Computed values

crystal & symmetry & theory & remark & me* [mₑ] \\
\hline
Al4AsP3 & I-42m & LDA & - & 0.30 \\
C7Si4Ti3 & R3m & PBEsol & doubtful & 0.77 \\